With r2SCAN+SOC, we obtain for Ti$_6$AuGa$_5$ [Immm, no. 71] an electronic density of states near the Fermi level (within about 0.4 eV) of 0.786 states/eV per atom.
With r²SCAN, we obtain for a neutral In vacancy (next to 12 Cu and 4 In) in Cu8In3Sn [P3m1] (36-atom cell) an electronic density of states near the Fermi level (within about 0.4 eV) of 0.270 states/eV per atom.